First-principles data

1. amorphous gallium zinc oxide with an atomic Ga:Zn ratio of 1:1, Ga atom (neighbours O at 1.83, 1.87, 1.89 and 1.91 Å; nearest metal Ga at 3.08 Å; 4.4 Å from the defect) at an O vacancy holding one H (charge 0; as H on metal; the missing O was bonded to 1 Ga and 3 Zn; nearest metals Zn at 1.7 Å, Zn at 2.0 Å, Ga at 2.2 Å, Zn at 2.7 Å and Ga at 3.3 Å): HSE06 on r2SCAN geometries (remark: not checked against measurements; a learned potential made the glass; this method's Ga and In couplings were 30 to 70% too small in two measured radicals; the isotropic part lacks core polarization; this form is never the stable one in HSE06) Ga-69 isotropic HFCC 26.5 MHz, smallest-magnitude principal value of the ⁶⁹Ga hyperfine tensor 25.6 MHz, gallium-69 principal hyperfine parameter A of intermediate magnitude 25.9 MHz, ⁶⁹Ga hyperfine coupling Azz (largest-magnitude principal value) 27.9 MHz
2. amorphous gallium zinc oxide with an atomic Ga:Zn ratio of 5:1, Ga atom (neighbours O at 1.83, 1.85 and 1.92 Å; nearest metal Ga at 2.79 Å; 1.84 Å from the defect) with the most spin in its sphere at an O vacancy holding one H (charge 0; as H on metal; the missing O was bonded to 2 Ga and 1 Zn; nearest metals Ga at 1.6 Å, Ga at 1.8 Å, Zn at 2.2 Å, Ga at 2.9 Å and Ga at 3.1 Å): r²SCAN (remark: not checked against measurements; a learned potential made the glass; it may ionize in a larger cell; this method's Ga and In couplings were 30 to 70% too small in two measured radicals; the isotropic part lacks core polarization; this form is never the stable one in HSE06) Ga-69 isotropic HFCC 3023 MHz, smallest-magnitude principal value of the ⁶⁹Ga hyperfine tensor 2953 MHz, gallium-69 principal hyperfine parameter A of intermediate magnitude 2956 MHz, ⁶⁹Ga hyperfine coupling Azz (largest-magnitude principal value) 3161 MHz
3. amorphous gallium zinc oxide with an atomic Ga:Zn ratio of 2:1, Ga atom (neighbours O at 1.78, 1.82, 1.89 and 2.00 Å; nearest metal Ga at 2.75 Å; 2.42 Å from the defect) at an O vacancy (charge +1; the missing O was bonded to 2 Ga and 1 Zn; nearest metals Ga at 1.5 Å, Zn at 2.3 Å, Ga at 2.4 Å, Ga at 3.0 Å and Ga at 3.1 Å): r²SCAN (remark: not checked against measurements; a learned potential made the glass; this method's Ga and In couplings were 30 to 70% too small in two measured radicals; the isotropic part lacks core polarization; this form is never the stable one in HSE06) Ga-69 isotropic HFCC 29.7 MHz, smallest-magnitude principal value of the ⁶⁹Ga hyperfine tensor 18.6 MHz, gallium-69 principal hyperfine parameter A of intermediate magnitude 18.9 MHz, ⁶⁹Ga hyperfine coupling Azz (largest-magnitude principal value) 51.6 MHz
4. amorphous-phase Ga₂O₃, Ga atom (neighbours O at 1.85, 1.85, 1.88 and 1.89 Å; nearest metal Ga at 2.97 Å; 5.01 Å from the defect) at an O vacancy holding one H (charge 0; as H on metal; the missing O was bonded to 3 Ga; nearest metals Ga at 1.7 Å, Ga at 1.9 Å, Ga at 2.5 Å, Ga at 3.3 Å and Ga at 3.3 Å): HSE06 on r2SCAN geometries (remark: not checked against measurements; a learned potential made the glass; this method's Ga and In couplings were 30 to 70% too small in two measured radicals; the isotropic part lacks core polarization; this form is never the stable one in HSE06) Ga-69 isotropic HFCC 105 MHz, smallest-magnitude principal value of the ⁶⁹Ga hyperfine tensor 101 MHz, gallium-69 principal hyperfine parameter A of intermediate magnitude 101 MHz, ⁶⁹Ga hyperfine coupling Azz (largest-magnitude principal value) 112 MHz
5. amorphous InGaZnO4 of low density (5.24 g/cm³), Ga atom (neighbours O at 1.82, 1.84 and 1.87 Å; nearest metal Zn at 2.89 Å; 1.75 Å from the defect) with the most spin in its sphere at an O vacancy holding one H (charge 0; as H on metal; the missing O was bonded to 1 Ga and 2 Zn; nearest metals Ga at 1.7 Å, Zn at 1.8 Å, Zn at 1.8 Å, In at 3.1 Å and Zn at 3.5 Å): HSE06 on r2SCAN geometries (remark: not checked against measurements; a learned potential made the glass; it may ionize in a larger cell; this method's Ga and In couplings were 30 to 70% too small in two measured radicals; the isotropic part lacks core polarization; this form is never the stable one in HSE06) Ga-69 isotropic HFCC 1183 MHz, smallest-magnitude principal value of the ⁶⁹Ga hyperfine tensor 1127 MHz, gallium-69 principal hyperfine parameter A of intermediate magnitude 1129 MHz, ⁶⁹Ga hyperfine coupling Azz (largest-magnitude principal value) 1294 MHz
6. amorphous indium gallium oxide with an atomic In:Ga ratio of 1:5, Ga atom (neighbours O at 1.84, 1.89, 1.91 and 1.93 Å; nearest metal Ga at 3.13 Å; 4.45 Å from the defect) at an O vacancy (charge +1; the missing O was bonded to 2 In and 2 Ga; nearest metals Ga at 2.1 Å, In at 2.2 Å, In at 2.2 Å, Ga at 2.6 Å and Ga at 3.1 Å): LAK on r2SCAN geometries (remark: not checked against measurements; a learned potential made the glass; the isotropic part lacks core polarization; this form is never the stable one in HSE06) Ga-69 isotropic HFCC 119 MHz, smallest-magnitude principal value of the ⁶⁹Ga hyperfine tensor 115 MHz, gallium-69 principal hyperfine parameter A of intermediate magnitude 115 MHz, ⁶⁹Ga hyperfine coupling Azz (largest-magnitude principal value) 127 MHz
7. amorphous oxide with a metal composition of In:Ga:Zn = 1:2:1, Ga atom (neighbours O at 1.84, 1.89, 1.94, 2.04 and 2.04 Å; nearest metal Zn at 2.83 Å; 4.02 Å from the defect) at an O vacancy holding one H (charge 0; as H on metal; the missing O was bonded to 2 Ga and 1 Zn; nearest metals Ga at 1.6 Å, Zn at 2.1 Å, Ga at 2.3 Å, Ga at 3.1 Å and Zn at 3.1 Å): r²SCAN (remark: not checked against measurements; a learned potential made the glass; this method's Ga and In couplings were 30 to 70% too small in two measured radicals; the isotropic part lacks core polarization; this form is never the stable one in HSE06) Ga-69 isotropic HFCC 27.1 MHz, smallest-magnitude principal value of the ⁶⁹Ga hyperfine tensor 24.9 MHz, gallium-69 principal hyperfine parameter A of intermediate magnitude 25.5 MHz, ⁶⁹Ga hyperfine coupling Azz (largest-magnitude principal value) 31.0 MHz
8. amorphous oxide with a metal composition of In:Ga:Zn = 1:4:1, metal with the most spin at an O vacancy holding one H (charge 0; with one electron trapped on metals): r²SCAN (remark: not checked against measurements; a learned potential made the glass; this method's Ga and In couplings were 30 to 70% too small in two measured radicals; the isotropic part lacks core polarization; such forms are almost never the stable ones; most sites may ionize in a larger cell) isotropic ⁶⁹Ga hyperfine coupling (mean over 7 sites where that is Ga) 2390 MHz, isotropic ⁶⁹Ga hyperfine coupling (lowest of 7 sites where that is Ga) 1175 MHz, isotropic ⁶⁹Ga hyperfine coupling (highest of 7 sites where that is Ga) 3810 MHz, scatter (1σ) of the isotropic ⁶⁹Ga hyperfine coupling (over 7 sites where that is Ga) 822 MHz, isotropic ⁶⁹Ga hyperfine coupling (mean over the 3 sites where it's bonded to 3 O) 1759 MHz, isotropic ⁶⁹Ga hyperfine coupling (mean over the 3 sites where it's bonded to 4 O) 2984 MHz
9. amorphous In-Ga oxide (In:Ga = 1:1), Ga atom (neighbours O at 1.87, 1.88, 1.88, 1.93 and 2.11 Å; nearest metal Ga at 3.12 Å; 5.09 Å from the defect) at an O vacancy holding one H (charge 0; as H on metal; the missing O was bonded to 3 In and 1 Ga; nearest metals In at 1.6 Å, Ga at 2.2 Å, In at 2.3 Å, In at 3.3 Å and Ga at 3.6 Å): LAK on r2SCAN geometries (remark: not checked against measurements; a learned potential made the glass; the isotropic part lacks core polarization; this form is never the stable one in HSE06) Ga-69 isotropic HFCC 25.0 MHz, smallest-magnitude principal value of the ⁶⁹Ga hyperfine tensor 23.0 MHz, gallium-69 principal hyperfine parameter A of intermediate magnitude 23.3 MHz, ⁶⁹Ga hyperfine coupling Azz (largest-magnitude principal value) 28.8 MHz
10. amorphous oxide with a metal composition of In:Ga:Zn = 1:3:2, Ga atom (neighbours O at 1.79, 1.82, 1.85 and 1.89 Å; nearest metal Ga at 3.08 Å; 3.15 Å from the defect) at interstitial H (charge 0; as H on metal; nearest metals Zn at 1.8 Å, Ga at 2.4 Å, Ga at 2.6 Å, Ga at 3.1 Å and Ga at 3.3 Å): LAK on r2SCAN geometries (remark: a learned potential made the glass; the isotropic part lacks core polarization; this form is never the stable one in HSE06) Ga-69 isotropic HFCC -31.5 MHz, smallest-magnitude principal value of the ⁶⁹Ga hyperfine tensor -29.5 MHz, gallium-69 principal hyperfine parameter A of intermediate magnitude -32.2 MHz, ⁶⁹Ga hyperfine coupling Azz (largest-magnitude principal value) -32.8 MHz
11. amorphous oxide with a metal composition of In:Ga:Zn = 1:3:6, Ga atom (neighbours O at 1.78, 1.82 and 1.84 Å; nearest metal Ga at 2.62 Å; 5.09 Å from the defect) at an O vacancy (charge +1; the missing O was bonded to 1 Ga and 3 Zn; nearest metals Zn at 2.1 Å, Zn at 2.2 Å, Zn at 2.5 Å, Ga at 2.5 Å and Ga at 3.1 Å): LAK on r2SCAN geometries (remark: not checked against measurements; a learned potential made the glass; the isotropic part lacks core polarization; this form is never the stable one in HSE06) Ga-69 isotropic HFCC 666 MHz, smallest-magnitude principal value of the ⁶⁹Ga hyperfine tensor 596 MHz, gallium-69 principal hyperfine parameter A of intermediate magnitude 601 MHz, ⁶⁹Ga hyperfine coupling Azz (largest-magnitude principal value) 800 MHz